- wurtzite CdS [#186], (0001) in-plane biaxial strain of -0.75%: HSE06 hybrid DFT calculated band gap 2.14 eV; vs observed: unstrained CdS (greenockite, P63mc): band gap = 2.4 eV
- Al$_{10}$VKO$_{17}$ [#8]: r2SCAN meta-GGA maximum spin magnetic moment on a single atom 1.840 Bohr magnetons
- ordered In$_{0.5}$Sc$_{0.5}$N [#156]: GGA-PBE density ρ 5.097 g/cm3, mean distance to the closest neighbouring atom 2.132 Å, lattice parameter a 3.565 Å, unit-cell edge length c 5.558 Å, mean bond length between the Sc site and its 4 nearest neighbours 2.124 Å
- Pb2ZrTiO6 [P4/mmm]: MACE-MPA-0+D3(BJ) (machine-learned potential) (remark: without LO-TO splitting) ω$_{max}$(Γ) 738 1/cm